DFT results

| Compound | Symmetry | System | Method | Remark | Result |
|---|---|---|---|---|---|
| Mg4N2BrI | R-3m | - | TM | - | theoretical minimum direct band gap 0.835 eV |
| tetragonal Al1 Mg2 Na1 S4 | I-42m, tetragonal | - | HSE06 | - | theoretical band gap 4.5 eV |
| rhombohedral B1 In4 N4 Sb1 | R3m, rhombohedral | at 3 GPa | MACE-MPA-0 (machine-learned potential) | - | mean atomic volume 17 Å3/atom |
| Mg2GeSiN4 | I-4 | - | LDA | doubtful | hole effective mass (harmonic mean over directions) 1.498 m_e |
| cubic ordered PdIn0.5Ga0.5 | Fm-3m, cubic | - | SevenNet-0 (machine-learned potential) | - | lowest zone-center optical phonon frequency (negative if imaginary) 51.76 cm^-1 |
| hexagonal Al1 Hf4 O2 Zn1 | P-6m2, hexagonal | - | PBEsol | doubtful: it relaxed to a cell whose proportions differ from the given one's by over 8% | compression modulus 151 GPa |
| monoclinic ordered AuAlS0.5Te0.5Se | C2, monoclinic | - | PBEsol | doubtful | hole effective mass (harmonic mean over directions) 0.603 m_e |
| orthorhombic ordered LiSn0.5Ge0.5SeS | Fmm2, orthorhombic | - | PET-OMAD-S (machine-learned potential) | - | lowest zone-center optical phonon frequency (negative if imaginary) -46.49 cm^-1 |
| tetragonal As1 Ga1 Se4 | P-42c, tetragonal | - | HSE06+D3 | without LO-TO splitting | highest Γ-point phonon frequency 331 cm^-1 |
| rhombohedral Ni1 Pt1 | R-3m, rhombohedral | (11-20) biaxial strain, ε = +1% | r²SCAN | without LO-TO splitting | highest Γ-point phonon frequency 220 cm^-1 |
| Mg3BeS4 | R-3m | - | optPBE-vdW | - | ΔHf -1.4 eV atom⁻¹ |
| trigonal Br6 Li1 Rb2 Rh1 | P-3m1, trigonal | +1% [11-20] uniaxial strain | AM05 | - | theoretical minimum direct band gap 1.355 eV |